Computed values

* Y-Ru-Zn compound Y₃Ru₂Zn in P4/mmm: WC DOS near EF (about ±0.2 eV) 0.648 states/eV per atom
* Ag4In4Se3S5 in P1: DFT-HSE06 calculated band gap Eg 1.47 eV